Calculated properties

At the r²SCAN+D3(BJ) level, monoclinic Sc$_2$BiSbS$_6$ [Cm, monoclinic] shows a reciprocal of the direction-averaged inverse hole effective mass of 0.873 m₀. At the DFT (r2SCAN) level, orthorhombic In$_4$GaB$_2$N$_7$ [Imm2, orthorhombic] shows a reciprocal of the direction-averaged inverse hole effective mass of 0.266 m₀. According to DFT (PBEsol), orthorhombic SiO$_2$ [Pnma, orthorhombic] (remark: doubtful) has a reciprocal of the direction-averaged inverse hole effective mass of 2.925 m₀. At the PBEsol+D3(BJ) level, C4H8N3O4As [P1] (on the lattice of C4H8N3O4P) shows a reciprocal of the direction-averaged inverse hole effective mass of 5.275 m₀. According to TASK, Ge2PtSe2Te2 [C2/m] (remark: doubtful) has a reciprocal of the direction-averaged inverse hole effective mass of 0.369 m₀. According to hybrid DFT (HSE06), monoclinic NaMg$_2$AlSeS$_3$ [Cm, monoclinic] (+1% (010) biaxial strain) (remark: doubtful) has a reciprocal of the direction-averaged inverse hole effective mass of 1.751 m₀. At the DFT (PBEsol) level, beta-berlinite (AlPO$_4$) (under biaxial strain of +2% in the (0001) plane, other dimensions fixed) (remark: doubtful) shows a reciprocal of the direction-averaged inverse hole effective mass of 2.922 m₀. According to BLYP, tetragonal Rb$_2$NbO$_3$F [I4mm, tetragonal] has a reciprocal of the direction-averaged inverse hole effective mass of 1.711 m₀. At the DFT (r2SCAN) level, triclinic MgP$_4$O$_8$ [P-1, triclinic] (remark: doubtful) shows a reciprocal of the direction-averaged inverse hole effective mass of 1.845 m₀. At the HLE17 level, monoclinic PS$_3$F [Pc, monoclinic] shows a reciprocal of the direction-averaged inverse hole effective mass of 1.827 m₀. At the GLLB-SC level, monoclinic Be$_2$Si$_2$P$_3$Bi [C2, monoclinic] shows a reciprocal of the direction-averaged inverse hole effective mass of 0.347 m₀. At the DFT (PBEsol) level, monoclinic K$_2$Ga$_2$As$_3$ [P2$_1$/c, monoclinic] (+0.75% uniaxial strain parallel to [100]) shows a reciprocal of the direction-averaged inverse hole effective mass of 0.365 m₀, a strain-induced change in total energy of 0.285 meV/atom and an applied uniaxial stress (σ > 0 for tension) of 0.476 GPa. At the GLLB-SC level, ZrSn5N8 [R-3m] (remark: doubtful) shows a reciprocal of the direction-averaged inverse hole effective mass of 1.098 m₀. According to r²SCAN+rVV10, hexagonal SnSSe [P6$_3$mc, hexagonal] has a reciprocal of the direction-averaged inverse hole effective mass of 0.695 m₀, a Voigt–Reuss–Hill shear modulus of 22.22 GPa, a polycrystalline Young's modulus (Hill) of 54.89 GPa, a single-crystal elastic constant C11 of 122.4 GPa and a single-crystal elastic constant C12 of 33.73 GPa. At the DFT (r2SCAN) level, tetragonal Sr$_3$AsClBr$_2$ [P4/mmm, tetragonal] (under biaxial strain of +1% in the (001) plane, other dimensions fixed) shows a reciprocal of the direction-averaged inverse hole effective mass of 0.427 m₀, a strain-induced change in total energy of 1.627 meV/atom and an average in-plane stress (σ$_{xx}$ + σ$_{yy}$)/2 (tensile > 0) of 0.866 GPa. According to DFT (PBEsol), orthorhombic Cs$_2$Ag$_2$HfSe$_4$ [C222, orthorhombic] (remark: doubtful) has a reciprocal of the direction-averaged inverse hole effective mass of 0.769 m₀. According to DFT (LDA), monoclinic CI$_3$F$_3$Ge [C2/m, monoclinic] has a reciprocal of the direction-averaged inverse hole effective mass of 1.771 m₀. According to vdW-DF2, monoclinic C$_5$H$_4$O$_3$ [P2$_1$/c, monoclinic] (at 8 GPa) has a reciprocal of the direction-averaged inverse hole effective mass of 3.178 m₀. According to r²SCAN+rVV10, tetragonal Al$_7$PSb$_6$ [I-4m2, tetragonal] has a reciprocal of the direction-averaged inverse hole effective mass of 0.224 m₀. At the TASK level, triclinic C$_{18}$H$_{10}$Cl$_2$ [P-1, triclinic] (at 4 GPa) shows a reciprocal of the direction-averaged inverse hole effective mass of 2.046 m₀. According to rev-vdW-DF2, trigonal Ga$_5$Al$_3$Se$_7$S [P3m1, trigonal] (at 1 GPa) has a reciprocal of the direction-averaged inverse hole effective mass of 0.306 m₀. At the EV93 level, cubic LaAlF$_6$ [Fm-3m, cubic] (+2% uniaxial deformation along [110], cell otherwise fixed) (remark: doubtful) shows a reciprocal of the direction-averaged inverse hole effective mass of 5.794 m₀. According to DFT (LDA), M-YNbO$_4$ (+2.25% [100]/[010] shear strain) has a reciprocal of the direction-averaged inverse hole effective mass of 1.706 m₀. At the AK13 level, monoclinic Ca$_2$MnSbO$_6$ [C2/m, monoclinic] (remark: not the ground state) shows a reciprocal of the direction-averaged inverse hole effective mass of 1.375 m₀ and a highest spin magnetic moment among all atomic sites of 3.794 Bohr magnetons.